Relaxed structures from a DFT study of these cases:
- an O vacancy with added 2 H near the interface of HfSiO4 on Si(001)
- an O vacancy near the interface of HfSiO4 on Si(001)

They can include metastable forms and reference structures, such as a clean host or a free molecule. Learned potentials proposed many of the starting structures, and made any amorphous part.

A periodic cell (H6Hf19O87Si123, charge +2), relaxed in r2SCAN:
235
Lattice="10.8885 0 0 0 10.8885 0 -1.2979 0.0441 32.6726" pbc="T T T"
O 3.568 6.833 0.049
O 9.224 1.454 0.127
O 1.191 3.968 0.053
Si 0.229 5.244 0.468
Si 4.802 5.796 0.458
Si 5.622 10.274 0.484
Si 8.078 2.518 0.626
Si 7.419 8.675 0.635
Si 10.33 0.376 0.685
Si 2.262 2.912 0.743
Si 2.539 7.944 0.737
Si 9.299 4.206 1.726
Si 6.466 1.269 1.783
Si 6.432 6.902 1.802
Si 3.821 4.173 1.913
Si 3.825 9.554 1.863
Si 9.178 9.598 1.885
Si 1.023 1.441 2.039
Si 1.086 6.749 2.068
Si 7.872 5.518 3.093
Si 2.448 0.029 3.231
Si 5.174 2.717 3.162
Si 10.545 8.203 3.227
Si 7.846 0.053 3.289
Si 10.56 2.875 3.286
Si 5.11 8.18 3.293
Si 2.488 5.456 3.396
Si 6.547 4.119 4.504
Si 3.788 1.416 4.583
Si 9.211 1.457 4.607
Si 9.175 6.849 4.571
Si 1.065 9.559 4.572
Si 6.485 9.565 4.63
Si 1.057 4.131 4.691
Si 3.805 6.857 4.705
Si 10.601 0.067 5.922
Si 5.204 5.462 5.948
Si 5.129 0.059 5.968
Si 2.426 2.743 5.989
Si 7.863 2.803 5.958
Si 10.56 5.525 5.971
Si 2.407 8.234 5.987
Si 7.85 8.201 5.974
Si 1.058 1.39 7.345
Si 6.503 1.431 7.306
Si 3.808 4.13 7.305
Si 9.22 4.149 7.342
Si 1.04 6.881 7.328
Si 3.769 9.593 7.347
Si 9.238 9.59 7.286
Si 6.514 6.832 7.354
Si 7.872 0.057 8.642
Si 2.435 5.512 8.639
Si 2.414 0.05 8.725
Si -0.303 2.775 8.69
Si 5.16 2.787 8.677
Si 7.873 5.492 8.731
Si -0.305 8.249 8.679
Si 5.135 8.213 8.692
Si 3.812 1.434 10.031
Si 9.197 1.41 10.038
Si 1.089 4.163 10.008
Si 9.24 6.889 10.048
Si 6.527 9.585 10.023
Si 6.495 4.128 10.087
Si 3.764 6.852 10.056
Si 1.043 9.575 10.082
Si -0.344 0.058 11.409
Si 5.184 0.076 11.376
Si 7.843 2.742 11.442
Si 2.477 2.832 11.358
Si -0.267 5.526 11.37
Si 5.133 5.511 11.435
Si 2.405 8.202 11.437
Si 7.867 8.228 11.412
Si 1.079 1.478 12.628
Si 9.244 4.165 12.685
Si 3.83 9.597 12.702
Si 3.801 4.145 12.825
Si 1.044 6.843 12.829
Si 6.513 6.867 12.788
Si 9.181 9.592 12.81
Si 6.478 1.387 12.858
Si 2.442 0.128 13.933
Si -0.235 2.84 13.989
Si 7.885 5.448 14.095
Si 5.17 8.284 14.132
Si 5.14 2.787 14.234
Si 2.431 5.493 14.201
Si -0.364 8.207 14.161
Si 7.818 10.894 14.248
Si 9.314 1.485 15.308
Si 1.117 9.666 15.271
Si 3.65 1.42 15.48
Si 1.027 4.138 15.534
Si 3.864 6.861 15.492
Si 9.122 6.859 15.534
Si 6.594 4.1 15.577
Si 6.47 9.521 15.728
Si -0.107 0.241 16.606
Si 2.671 8.543 16.579
Si 5.615 5.899 16.718
Si 8.322 2.969 16.805
Si 4.764 10.763 16.816
Si 2.028 2.473 16.888
Si -0.513 5.362 16.852
Si 7.304 7.576 16.925
O 9.298 4.192 17.343
O 3.623 9.649 17.421
O 0.906 1.311 17.456
H 10.022 10.327 17.6
O 1.603 7.982 17.85
O 5.244 0.76 18.139
O 8.167 1.995 18.095
H 5.224 5.49 18.088
O 2.455 2.936 18.399
H 1.589 8.727 18.529
O 7.647 7.532 18.559
Hf 0.361 6.763 19.021
O 3.983 7.664 19.272
Si 4.748 0.991 19.638
O -0.761 8.377 19.678
O -0.228 0.349 19.789
O 3.159 0.552 19.795
Hf 8.873 1.592 19.883
Hf 1.519 1.967 19.911
O 2.048 5.86 19.944
O 9.809 5.707 19.985
O 1.529 9.263 20.015
O -0.098 3.174 20.153
H 2.05 4.89 20.208
O 7.56 0.264 20.263
O 5.052 2.433 20.287
Si 3.645 6.465 20.279
O 4.468 5.099 20.352
Hf 8.264 7.237 20.395
Hf 3.484 9.333 20.367
Si -0.019 9.716 20.378
O 8.306 3.47 20.484
O 5.256 10.53 20.519
Si 9.679 4.219 20.767
O 2.637 3.344 20.97
Si 4.227 3.626 21.059
O 7.68 8.939 21.318
Si 6.701 10.319 21.451
O 7.076 6.164 21.624
O 3.534 7.396 21.611
O 1.388 1.018 21.924
O 9.365 1.514 22.049
O -0.327 9.73 21.953
O 9.926 4.662 22.311
O 9.322 7.299 22.332
O 3.185 9.884 22.292
O 6.934 0.537 22.637
O 4.859 3.911 22.558
O 5.75 9.189 22.564
Si 2.642 0.456 22.835
O 3.803 1.521 22.919
Si 8.075 1.604 23.09
Si 9.67 5.988 23.231
Hf 7.355 7.919 23.205
Hf -0.176 0.266 23.271
O 7.423 3.066 23.329
Hf 6.591 4.921 23.345
Hf 4.158 8.215 23.427
O 5.628 6.869 23.778
O 2.163 7.879 24.004
O 8.24 5.908 24.056
O 1.809 0.117 24.191
O 0.069 6.134 24.16
O 8.943 0.926 24.314
Hf 4.556 2.712 24.334
O 7.824 9.1 24.626
Si 1.362 6.761 24.891
O -0.247 9.906 24.901
O 5.624 1.23 24.999
O 5.664 4.366 25.153
O 2.446 5.591 25.195
O 3.996 9.275 25.166
O 2.972 3.062 25.422
Hf 1.746 9.414 25.768
Hf 8.876 10.275 25.802
O 0.971 7.642 26.18
Si 2.498 4.366 26.266
Si 5.904 1.061 26.57
Si 4.52 9.266 26.723
O 7.449 0.665 26.876
O -1.063 1.133 26.918
O 1.035 4.305 26.967
O 5.625 8.13 27.047
O 5.074 10.709 27.133
O 5.59 2.485 27.229
O 1.158 10.599 27.203
Hf 5.701 4.417 27.299
O 8.977 9.118 27.382
O 3.578 4.625 27.464
O 3.117 9.086 27.48
Si 0.194 0.774 27.819
O 7.617 4.704 27.755
O 1.131 2.009 28.374
Si 5.79 7.648 28.626
Hf 8.395 1.089 28.667
O 5.17 6.146 28.672
Hf 0.582 4.091 28.822
O 9.556 3.183 28.886
Si 8.475 8.866 28.899
O 3.532 0.845 29.046
Si 8.643 4.581 29.01
O 7.375 7.663 28.984
O -0.931 5.59 29.082
O -0.603 0.306 29.178
O 7.831 10.251 29.421
O 5.253 3.811 29.495
Si 2.305 1.693 29.569
O 4.898 8.6 29.552
O 7.133 2.061 29.738
Hf 3.652 5.052 29.744
O 1.613 5.714 29.663
Hf 3.345 9.806 29.735
O -1.085 8.505 29.815
O 2.4 3.303 29.891
O 1.62 8.786 29.945
O 7.713 4.522 30.342
Si 6.527 3.379 30.422
Hf 0.179 7.027 30.443
O 1.576 0.663 30.594
Hf 0.177 10.108 30.758
O 3.967 5.384 31.612
O 3.852 10.286 31.589
O -0.975 6.123 31.731
O 6.067 3.167 31.941
H 6.531 8.327 31.929
O -1.071 10.823 32.029
O 0.381 8.448 32.071
H 1.671 2.257 32.322

A periodic cell (H6Hf19O87Si123, charge +2), relaxed in r2SCAN:
235
Lattice="10.8885 0 0 0 10.8885 0 -1.2979 0.0441 32.6726" pbc="T T T"
O 9.239 1.459 0.13
O 1.208 3.97 0.06
O 3.588 6.837 0.055
Si 0.244 5.245 0.466
Si 4.818 5.795 0.452
Si 5.63 10.274 0.466
Si 8.092 2.523 0.626
Si 7.434 8.68 0.629
Si 10.344 0.379 0.683
Si 2.281 2.914 0.746
Si 2.551 7.947 0.728
Si 9.316 4.209 1.727
Si 6.479 1.27 1.777
Si 6.45 6.904 1.796
Si 3.839 4.177 1.915
Si 3.839 9.558 1.856
Si 9.191 9.602 1.886
Si 1.04 1.443 2.038
Si 1.101 6.755 2.064
Si 7.89 5.523 3.093
Si 2.467 0.033 3.231
Si 5.192 2.72 3.162
Si 10.562 8.209 3.228
Si 7.86 0.059 3.288
Si 10.578 2.878 3.286
Si 5.126 8.184 3.285
Si 2.505 5.463 3.394
Si 6.566 4.124 4.506
Si 3.806 1.419 4.585
Si 9.228 1.462 4.608
Si 9.194 6.853 4.573
Si 1.084 9.563 4.575
Si 6.501 9.568 4.629
Si 1.076 4.136 4.69
Si 3.825 6.863 4.703
Si 10.62 0.074 5.925
Si 5.223 5.468 5.95
Si 5.148 0.061 5.971
Si 2.445 2.749 5.989
Si 7.884 2.809 5.962
Si 10.58 5.529 5.974
Si 2.43 8.238 5.991
Si 7.868 8.206 5.974
Si 6.524 1.434 7.308
Si 3.827 4.135 7.306
Si 9.241 4.155 7.349
Si 1.063 6.884 7.33
Si 9.257 9.595 7.288
Si 1.079 1.399 7.351
Si 6.534 6.838 7.359
Si 3.791 9.597 7.357
Si 7.893 0.062 8.648
Si 2.456 5.514 8.647
Si 2.437 0.059 8.732
Si -0.28 2.784 8.701
Si 5.181 2.793 8.675
Si 7.896 5.501 8.737
Si 5.159 8.217 8.704
Si -0.282 8.255 8.678
Si 3.838 1.443 10.039
Si 9.219 1.414 10.046
Si 1.111 4.171 10.027
Si 6.556 9.59 10.037
Si 6.514 4.132 10.086
Si 3.785 6.853 10.065
Si 9.267 6.9 10.053
Si 1.061 9.583 10.085
Si -0.325 0.06 11.42
Si 5.211 0.086 11.387
Si 7.861 2.749 11.443
Si 2.502 2.833 11.375
Si -0.242 5.545 11.387
Si 5.158 5.51 11.444
Si 2.425 8.21 11.437
Si 7.906 8.238 11.427
Si 1.103 1.471 12.641
Si 9.258 4.176 12.683
Si 3.851 9.601 12.7
Si 3.823 4.147 12.844
Si 1.065 6.873 12.849
Si 6.547 6.871 12.781
Si 9.217 9.599 12.846
Si 6.513 1.39 12.873
Si 2.446 0.097 13.952
Si -0.22 2.846 13.974
Si 7.908 5.458 14.102
Si 5.206 8.292 14.106
Si 2.467 5.529 14.205
Si -0.325 8.235 14.222
Si 7.855 0.022 14.283
Si 5.169 2.779 14.251
Si 9.36 1.512 15.344
Si 1.172 9.676 15.385
Si 3.679 1.37 15.485
Si 1.006 4.196 15.495
Si 3.902 6.917 15.481
Si 6.616 4.107 15.584
Si 9.151 6.854 15.553
Si 6.481 9.507 15.727
Si -0.049 0.302 16.673
Si 5.623 5.908 16.699
Si 2.673 8.477 16.722
Si 2.029 2.506 16.752
Si 8.342 2.997 16.822
Si -0.484 5.386 16.911
Si 7.317 7.571 16.923
Si 4.783 10.716 16.867
O 9.319 4.206 17.375
O 0.976 1.413 17.541
O 3.676 9.591 17.635
H 10.066 10.412 17.666
O 1.724 7.742 17.84
O 5.327 0.766 18.12
O 8.142 2.013 18.094
H 5.2 5.538 18.074
O 2.49 3.078 18.303
H 3.088 3.829 18.412
O 7.605 7.538 18.556
Hf 0.396 6.944 18.986
O 3.173 0.7 19.629
Si 4.815 1.008 19.616
O 3.933 7.628 19.689
O 10.014 8.449 19.668
O -0.317 0.415 19.802
Hf 8.787 1.627 19.912
Hf 1.433 1.92 19.974
O 9.787 5.776 19.972
O 1.399 9.334 20.027
Hf 3.326 9.479 20.023
O -0.07 3.239 20.143
O 1.911 5.917 20.098
O 4.342 4.972 20.202
O 7.457 0.307 20.265
O 5.112 2.44 20.265
H 1.727 5.018 20.447
Hf 8.23 7.236 20.394
Si -0.135 9.76 20.379
O 8.31 3.527 20.457
Si 3.55 6.336 20.549
O 5.184 10.53 20.5
Si 9.679 4.295 20.724
O 2.642 3.207 20.954
Si 4.216 3.57 21.047
O 7.636 8.952 21.303
Si 6.625 10.302 21.456
O 7.028 6.169 21.633
O 1.388 0.946 21.835
O 9.321 1.537 22.049
O -0.453 9.773 21.954
O 3.525 6.719 22.078
O 3.151 9.772 22.073
O 9.939 4.681 22.284
O 9.287 7.306 22.336
O 4.829 3.889 22.53
O 6.9 0.513 22.648
O 5.704 9.163 22.553
Si 2.655 0.325 22.729
O 3.803 1.405 22.874
Si 8.029 1.601 23.094
Si 9.653 5.989 23.22
Hf 7.336 7.933 23.212
Hf -0.207 0.267 23.282
O 7.365 3.058 23.316
Hf 6.555 4.944 23.357
Hf 4.126 8.139 23.373
O 5.674 6.887 23.861
O 8.231 5.876 24.046
O 2.097 7.937 24.017
O 1.812 10.908 24.082
O 0.046 6.138 24.157
O 8.916 0.932 24.313
Hf 4.522 2.671 24.276
O 7.806 9.116 24.63
Si 1.336 6.775 24.883
O -0.266 9.928 24.9
O 5.611 1.241 25.003
O 5.618 4.325 25.144
O 3.984 9.22 25.14
O 2.436 5.616 25.184
O 2.95 3.07 25.367
Hf 1.75 9.39 25.748
Hf 8.855 10.279 25.809
Si 2.491 4.372 26.233
O 0.946 7.639 26.189
Si 5.888 1.053 26.573
Si 4.512 9.238 26.691
O 7.434 0.659 26.882
O 9.813 1.139 26.914
O 1.031 4.299 26.941
O 5.624 8.115 27.039
O 5.059 10.686 27.103
O 1.174 10.635 27.153
O 5.585 2.463 27.26
Hf 5.687 4.394 27.277
O 3.57 4.605 27.439
O 8.968 9.115 27.382
O 3.112 9.073 27.465
O 7.606 4.695 27.738
Si 0.194 0.776 27.798
O 1.121 2.013 28.369
Si 5.783 7.635 28.615
Hf 8.394 1.089 28.665
O 5.163 6.132 28.658
Hf 0.58 4.093 28.797
O 9.553 3.186 28.874
Si 8.466 8.863 28.898
O 3.521 0.84 29.032
Si 8.636 4.582 28.991
O 7.368 7.66 28.983
O -0.936 5.592 29.065
O -0.597 0.291 29.157
O 7.831 10.251 29.425
O 5.246 3.802 29.501
O 4.89 8.581 29.546
Si 2.298 1.692 29.559
O 1.61 5.714 29.648
O 7.142 2.06 29.749
Hf 3.652 5.045 29.733
Hf 3.346 9.798 29.713
O -1.093 8.502 29.814
O 2.396 3.303 29.88
O 1.617 8.79 29.925
O 7.709 4.529 30.327
Si 6.529 3.383 30.419
Hf 0.174 7.024 30.425
O 1.57 0.67 30.593
Hf 0.179 10.108 30.745
O 3.969 5.382 31.603
O 3.855 10.283 31.574
O -0.966 6.118 31.726
O 6.082 3.178 31.944
H 6.554 8.33 31.927
O -1.062 10.82 32.028
O 0.396 8.443 32.058
H 1.692 2.26 32.325

A periodic cell (H6Hf19O87Si123, charge +2), relaxed in r2SCAN:
235
Lattice="10.8885 0 0 0 10.8885 0 -1.2979 0.0441 32.6726" pbc="T T T"
O 9.252 1.462 0.13
O 1.222 3.969 0.058
O 3.602 6.838 0.054
Si 4.83 5.793 0.446
Si 0.255 5.242 0.465
Si 5.64 10.272 0.457
Si 8.103 2.524 0.626
Si 7.448 8.682 0.623
Si 10.355 0.381 0.683
Si 2.295 2.913 0.741
Si 2.562 7.944 0.725
Si 9.329 4.209 1.726
Si 6.49 1.268 1.773
Si 6.465 6.905 1.789
Si 3.853 4.177 1.911
Si 3.85 9.558 1.851
Si 9.203 9.604 1.883
Si 1.054 1.444 2.035
Si 1.114 6.753 2.062
Si 7.905 5.528 3.089
Si 2.483 0.035 3.226
Si 5.208 2.723 3.158
Si 10.577 8.211 3.223
Si 7.873 0.061 3.284
Si 10.594 2.881 3.283
Si 5.142 8.186 3.278
Si 2.521 5.464 3.39
Si 6.582 4.128 4.501
Si 3.822 1.423 4.58
Si 9.243 1.465 4.603
Si 9.21 6.858 4.569
Si 1.1 9.567 4.57
Si 6.515 9.571 4.622
Si 1.091 4.139 4.686
Si 3.841 6.867 4.698
Si 10.637 0.079 5.92
Si 5.241 5.475 5.946
Si 5.165 0.067 5.965
Si 2.462 2.754 5.985
Si 7.901 2.815 5.956
Si 10.597 5.534 5.968
Si 2.447 8.244 5.984
Si 7.884 8.214 5.968
Si 1.096 1.405 7.345
Si 6.541 1.441 7.302
Si 3.843 4.143 7.301
Si 9.259 4.161 7.342
Si 1.081 6.89 7.323
Si 3.809 9.603 7.35
Si 9.273 9.604 7.282
Si 6.553 6.847 7.354
Si 7.912 0.073 8.643
Si 2.475 5.524 8.642
Si 2.456 0.067 8.724
Si -0.26 2.793 8.696
Si 5.2 2.801 8.668
Si 7.917 5.51 8.729
Si 5.178 8.228 8.699
Si -0.266 8.261 8.668
Si 9.237 1.427 10.043
Si 3.856 1.453 10.03
Si 1.131 4.181 10.021
Si 9.291 6.905 10.048
Si 6.575 9.602 10.031
Si 6.534 4.144 10.075
Si 3.806 6.862 10.059
Si 1.078 9.589 10.07
Si -0.301 0.069 11.407
Si 5.231 0.102 11.38
Si 2.525 2.847 11.367
Si 7.883 2.773 11.437
Si 5.179 5.516 11.438
Si -0.218 5.555 11.388
Si 2.44 8.221 11.424
Si 7.925 8.245 11.415
Si 1.121 1.487 12.625
Si 9.278 4.195 12.691
Si 3.857 9.62 12.68
Si 3.848 4.157 12.843
Si 1.1 6.878 12.848
Si 6.569 6.877 12.774
Si 9.243 9.602 12.826
Si 6.527 1.424 12.861
Si 2.471 0.13 13.939
Si -0.197 2.853 13.967
Si 7.931 5.482 14.12
Si 5.199 8.29 14.073
Si 7.885 0.052 14.236
Si 2.502 5.531 14.214
Si -0.29 8.247 14.205
Si 5.191 2.803 14.267
Si 9.382 1.513 15.331
Si 1.203 9.692 15.349
Si 3.692 1.395 15.496
Si 1.029 4.194 15.489
Si 3.936 6.923 15.501
Si 6.65 4.124 15.613
Si 9.229 6.851 15.565
Si 6.47 9.565 15.633
Si -0.03 0.289 16.65
Si 5.688 5.949 16.741
Si 2.677 8.49 16.701
Si 2.033 2.514 16.778
Si 8.374 2.981 16.83
Si 7.341 7.667 16.772
Si -0.426 5.361 16.94
Si 4.785 10.724 16.863
O 9.351 4.19 17.375
O 0.982 1.394 17.511
O 3.699 9.583 17.611
H 10.088 10.386 17.639
O 1.698 7.792 17.792
O 5.344 0.741 18.128
O 8.178 1.982 18.091
H 5.333 5.662 18.156
O 2.463 3.075 18.338
H 2.852 3.946 18.498
O 7.566 7.99 18.514
H 7.701 8.944 18.652
Hf 0.473 6.929 19.028
O 3.161 0.674 19.605
Si 4.792 1.001 19.613
O 9.989 8.418 19.714
O -0.317 0.368 19.812
O 3.982 7.628 19.775
Hf 8.803 1.59 19.921
O 9.702 5.741 19.926
Hf 1.439 1.916 20.017
O 1.388 9.276 20.04
Hf 3.32 9.445 20.017
O -0.13 3.162 20.12
O 1.848 6.066 20.073
O 7.501 0.202 20.23
O 5.111 2.434 20.247
O 4.243 4.96 20.191
Si -0.138 9.722 20.402
O 8.286 3.482 20.465
Si 3.395 6.314 20.549
Hf 8.279 7.17 20.496
O 5.179 10.528 20.505
Si 9.664 4.257 20.695
O 2.663 3.083 21.015
Si 4.198 3.564 21.03
O 7.611 8.9 21.31
Si 6.617 10.273 21.449
O 7.038 6.125 21.62
O 1.374 0.892 21.863
O -0.463 9.734 21.979
O 9.323 1.504 22.058
O 3.494 6.663 22.102
O 3.141 9.727 22.077
O 9.926 4.658 22.254
O 9.28 7.268 22.319
O 4.839 3.855 22.517
O 6.894 0.511 22.611
O 5.694 9.146 22.567
Si 2.644 0.271 22.747
O 3.804 1.334 22.906
Si 8.028 1.577 23.096
Si 9.646 5.939 23.215
Hf 7.291 7.92 23.242
Hf -0.212 0.232 23.297
O 7.379 3.039 23.326
Hf 4.082 8.094 23.343
Hf 6.536 4.901 23.374
O 5.662 6.856 23.856
O 8.22 5.854 24.032
O 2.062 7.915 24.018
O 1.805 10.858 24.103
O 0.023 6.109 24.161
O 8.898 0.895 24.317
Hf 4.505 2.638 24.257
O 7.785 9.094 24.649
Si 1.32 6.742 24.882
O -0.279 9.894 24.918
O 5.642 1.252 24.996
O 5.613 4.301 25.146
O 3.962 9.161 25.14
O 2.426 5.586 25.173
O 2.948 3.042 25.368
Hf 1.741 9.35 25.761
Hf 8.847 10.256 25.822
Si 2.489 4.347 26.227
O 0.941 7.595 26.2
Si 5.889 1.04 26.567
Si 4.507 9.213 26.681
O 7.427 0.632 26.897
O 9.807 1.115 26.916
O 1.029 4.277 26.939
O 5.63 8.106 27.045
O 5.039 10.675 27.063
O 1.163 10.597 27.171
O 5.588 2.442 27.272
Hf 5.684 4.373 27.278
O 3.568 4.587 27.434
O 8.962 9.093 27.394
O 3.116 9.051 27.476
O 7.604 4.682 27.735
Si 0.189 0.752 27.801
O 1.119 1.991 28.363
Si 5.781 7.619 28.619
Hf 8.388 1.073 28.674
O 5.158 6.117 28.654
Hf 0.579 4.075 28.794
O 9.551 3.173 28.87
Si 8.46 8.846 28.91
O 3.524 0.821 29.022
Si 8.637 4.571 28.986
O 7.364 7.641 28.996
O -0.934 5.579 29.061
O -0.604 0.281 29.165
O 7.826 10.235 29.436
Si 2.301 1.674 29.55
O 5.247 3.789 29.503
O 1.61 5.696 29.645
O 4.888 8.563 29.553
Hf 3.65 5.031 29.729
Hf 3.344 9.78 29.707
O 7.144 2.048 29.762
O -1.095 8.489 29.822
O 2.398 3.285 29.871
O 1.614 8.77 29.924
O 7.711 4.522 30.323
Si 6.532 3.376 30.422
Hf 0.179 7.013 30.419
O 1.576 0.651 30.585
Hf 0.18 10.095 30.746
O 3.973 5.374 31.597
O 3.86 10.275 31.568
O -0.962 6.112 31.724
O 6.088 3.181 31.949
H 6.571 8.332 31.921
O -1.052 10.817 32.03
O 0.401 8.434 32.059
H 1.705 2.258 32.319

A periodic cell (H6Hf19O87Si123, charge +2), relaxed in r2SCAN:
235
Lattice="10.8885 0 0 0 10.8885 0 -1.2979 0.0441 32.6726" pbc="T T T"
O 3.602 6.853 0.05
O 9.254 1.48 0.13
O 1.224 3.986 0.057
Si 4.83 5.809 0.446
Si 0.255 5.257 0.465
Si 5.641 10.288 0.456
Si 8.103 2.539 0.627
Si 7.45 8.701 0.623
Si 10.357 0.397 0.683
Si 2.297 2.93 0.741
Si 2.563 7.958 0.725
Si 9.328 4.227 1.725
Si 6.489 1.286 1.773
Si 6.466 6.923 1.786
Si 3.85 9.575 1.849
Si 3.853 4.195 1.913
Si 9.204 9.622 1.884
Si 1.056 1.462 2.034
Si 1.114 6.769 2.062
Si 7.906 5.548 3.087
Si 2.485 0.055 3.225
Si 5.21 2.742 3.159
Si 10.579 8.231 3.223
Si 7.874 0.082 3.284
Si 10.595 2.9 3.281
Si 5.143 8.205 3.276
Si 2.521 5.483 3.392
Si 6.583 4.15 4.501
Si 3.822 1.443 4.58
Si 9.244 1.487 4.602
Si 9.21 6.879 4.567
Si 1.101 9.588 4.569
Si 6.515 9.591 4.622
Si 1.091 4.159 4.686
Si 3.842 6.888 4.696
Si 10.639 0.102 5.917
Si 5.242 5.498 5.944
Si 5.167 0.089 5.964
Si 2.464 2.776 5.985
Si 7.904 2.839 5.956
Si 10.598 5.557 5.967
Si 7.886 8.236 5.967
Si 2.45 8.267 5.983
Si 1.095 1.427 7.344
Si 6.542 1.465 7.3
Si 3.845 4.167 7.299
Si 9.26 4.187 7.344
Si 1.082 6.914 7.321
Si 3.81 9.627 7.349
Si 9.274 9.629 7.279
Si 6.554 6.871 7.352
Si 7.914 0.1 8.642
Si 2.476 5.549 8.64
Si 2.457 0.091 8.723
Si -0.259 2.818 8.694
Si 5.202 2.827 8.666
Si 7.917 5.538 8.731
Si -0.261 8.289 8.664
Si 5.18 8.252 8.698
Si 3.855 1.482 10.027
Si 9.238 1.456 10.041
Si 1.135 4.204 10.019
Si 9.294 6.939 10.044
Si 6.574 9.632 10.029
Si 6.533 4.171 10.076
Si 3.807 6.888 10.058
Si 1.08 9.614 10.07
Si -0.293 0.103 11.402
Si 5.228 0.132 11.376
Si 7.881 2.8 11.439
Si 2.53 2.875 11.371
Si 5.175 5.541 11.439
Si -0.217 5.58 11.376
Si 2.444 8.245 11.426
Si 7.932 8.283 11.412
Si 1.129 1.512 12.629
Si 9.284 4.222 12.684
Si 3.857 9.655 12.681
Si 1.103 6.89 12.838
Si 6.574 6.907 12.758
Si 9.243 9.653 12.824
Si 6.514 1.459 12.861
Si 3.848 4.183 12.858
Si 2.484 0.168 13.953
Si -0.181 2.894 13.964
Si 7.928 5.507 14.106
Si 5.214 8.324 14.055
Si 7.882 0.112 14.238
Si 2.487 5.545 14.231
Si -0.284 8.275 14.17
Si 5.181 2.822 14.29
Si 9.38 1.586 15.332
Si 1.195 9.71 15.325
Si 3.67 1.438 15.538
Si 1.056 4.162 15.529
Si 3.951 6.95 15.469
Si 9.223 6.898 15.524
Si 6.648 4.167 15.619
Si 6.479 9.604 15.621
Si -0.077 0.281 16.612
Si 5.683 5.989 16.742
Si 2.718 8.534 16.652
Si 7.34 7.701 16.755
Si 2.033 2.515 16.928
Si 8.383 3.063 16.86
Si -0.385 5.45 16.866
Si 4.797 10.757 16.855
O 0.917 1.34 17.483
O 9.301 4.36 17.491
O 3.718 9.602 17.588
H 9.997 10.353 17.551
O 1.776 7.8 17.76
O 5.359 0.74 18.142
O 8.225 2.05 18.112
H 5.337 5.713 18.161
O 2.424 3.026 18.421
O 7.564 8.012 18.507
H 7.692 8.967 18.655
H 9.285 5.023 18.822
Hf 0.578 6.979 18.983
O 3.16 0.636 19.624
Si 4.782 0.991 19.618
O 9.512 5.486 19.748
O 9.995 8.292 19.748
O -0.37 0.24 19.777
O 3.997 7.624 19.79
Hf 8.817 1.472 19.909
Hf 1.539 2.03 19.939
O 1.37 9.159 20.022
Hf 3.307 9.43 20.025
O -0.196 3.07 20.138
O 1.85 6.076 20.101
O 7.491 0.115 20.2
O 4.304 4.981 20.24
O 5.105 2.416 20.262
Si -0.144 9.642 20.41
Hf 8.216 7.173 20.491
O 5.169 10.514 20.515
O 8.209 3.335 20.559
Si 3.412 6.302 20.561
Si 9.59 4.079 20.777
Si 4.217 3.572 21.028
O 2.679 3.107 21.104
O 7.583 8.862 21.306
Si 6.592 10.252 21.452
O 7.028 6.099 21.618
O 1.368 0.857 21.854
O 9.337 1.448 22.044
O -0.456 9.663 21.989
O 3.488 6.66 22.116
O 3.133 9.696 22.072
O 9.934 4.662 22.231
O 9.292 7.219 22.25
O 4.874 3.824 22.53
O 6.898 0.513 22.584
O 5.696 9.143 22.584
Si 2.63 0.252 22.731
O 3.809 1.292 22.911
Si 8.045 1.558 23.087
Si 9.648 5.938 23.206
Hf -0.193 0.195 23.272
O 7.437 3.034 23.345
Hf 7.279 7.894 23.255
Hf 4.071 8.086 23.349
Hf 6.534 4.863 23.399
O 5.662 6.842 23.865
O 8.227 5.86 24.021
O 2.059 7.908 24.021
O 0.028 6.106 24.141
O 1.814 10.828 24.103
Hf 4.478 2.611 24.248
O 8.911 0.868 24.304
O 7.807 9.072 24.639
Si 1.321 6.733 24.882
O -0.267 9.875 24.922
O 5.651 1.258 24.991
O 3.959 9.145 25.148
O 5.613 4.279 25.15
O 2.423 5.572 25.165
O 2.934 3.028 25.373
Hf 1.737 9.343 25.765
Hf 8.862 10.247 25.819
Si 2.485 4.339 26.228
O 0.94 7.579 26.201
Si 5.896 1.036 26.561
Si 4.505 9.21 26.687
O 7.431 0.619 26.888
O 9.809 1.11 26.91
O 1.026 4.28 26.94
O 5.634 8.108 27.052
O 5.035 10.676 27.052
O 1.163 10.591 27.177
O 5.601 2.433 27.279
Hf 5.682 4.363 27.287
O 3.568 4.582 27.43
O 8.963 9.084 27.392
O 3.117 9.048 27.486
O 7.603 4.687 27.733
Si 0.19 0.752 27.8
O 1.119 1.993 28.36
Si 5.781 7.619 28.625
Hf 8.386 1.072 28.668
O 5.154 6.118 28.657
Hf 0.578 4.078 28.796
O 9.55 3.176 28.863
Si 8.46 8.844 28.909
O 3.523 0.821 29.02
Si 8.637 4.575 28.983
O 7.364 7.639 29.001
O -0.933 5.582 29.061
O -0.607 0.287 29.164
O 7.825 10.235 29.429
Si 2.301 1.675 29.547
O 5.249 3.789 29.5
O 1.611 5.699 29.646
O 4.889 8.564 29.559
Hf 3.649 5.033 29.732
Hf 3.343 9.782 29.709
O 7.148 2.049 29.763
O -1.095 8.494 29.822
O 2.398 3.286 29.87
O 1.613 8.773 29.927
O 7.712 4.524 30.32
Si 6.535 3.378 30.42
Hf 0.182 7.021 30.42
O 1.574 0.656 30.584
Hf 0.177 10.102 30.747
O 3.972 5.383 31.598
O 3.861 10.286 31.567
O -0.964 6.125 31.724
O 6.087 3.189 31.947
H 6.575 8.353 31.921
O -1.053 10.831 32.029
O 0.397 8.446 32.061
H 1.708 2.276 32.319
